Computed values

Within r²SCAN with HSE06 band edges, Cl substituting for F in RhF<sub>3</sub> (space group #167) is found to have a transition level above valence band (+1/0) of 0.09 eV.
Within HSE06 hybrid DFT, a vacant Be site in chalcopyrite BeSnAs<sub>2</sub> is found to have a transition level above valence band (+2/+1) of 0.07 eV, a transition level below conduction band (+2/+1) of 1.26 eV, a transition level above valence band (+1/0) of 0.12 eV, a transition level below conduction band (+1/0) of 1.21 eV, a transition level above valence band (0/-1) of 0.38 eV and a transition level below conduction band (0/-1) of 0.96 eV.